Calculated properties

* HfO$_{2}$ (No. 29), carbon substitutional on oxygen adjacent to a titanium substitutional on hafnium, charge -1, spin 1/2, on the O site with 3 Hf at a mean 2.10 Å, about C1 symmetry, nucleus: Ti with 1 C at 1.89 Å and 6 O at 2.07 to 2.38 Å, part of the defect, 1.89 Å from the atom with the most spin: DD-PBE0 on HSE06 geometries (remark: transition-metal guests' couplings missed their lab check; this charge is never the stable one; the electron may be partly the host's own; the orbital term is left out, and may be large) A$_{dip}$(⁴⁷Ti) (A∥ = A$_{iso}$ + 2A_dip) 2.42 MHz
* wurtzite AlN (No. 186), germanium substitutional on aluminum adjacent to a titanium substitutional on aluminum, charge -1, spin 1/2, about Cs symmetry, nucleus: Ti with 4 N at 1.88 to 2.20 Å and 1 Ge at 2.62 Å, part of the defect and with the most spin: DD-PBE0 on HSE06 geometries (remark: transition-metal guests' couplings missed their lab check; the orbital term is left out, and may be large) A$_{dip}$(⁴⁷Ti) (A∥ = A$_{iso}$ + 2A_dip) 14.1 MHz
* rutile (TiO$_{2}$), palladium substitutional on titanium, charge -2, spin 1, about D2h symmetry, nucleus: Ti with 6 O at 1.86 to 2.03 Å, 3.53 Å from the atom with the most spin, mean of 4 alike: r²SCAN on HSE06 geometries (remark: hardly checked against measurements for such a metal; the orbital term is left out, and may be large; in a test radical the isotropic part was over 25% off the all-electron value) A$_{dip}$(⁴⁷Ti) (A∥ = A$_{iso}$ + 2A_dip) 0.32 MHz